DFT results

MnGa (R-3m) / r²SCAN / V/N: 14.6 Å^3/atom
Na2ZnSiTe4 (I-42m), face: (0 0 1) / r2SCAN+rVV10, with faces that a learned potential relaxed and DFT didn't / nanoparticle formation energy ΔEf at a size of 5 nm, using slab models relaxed only with a machine-learned interatomic potential: -0.445 eV atom⁻¹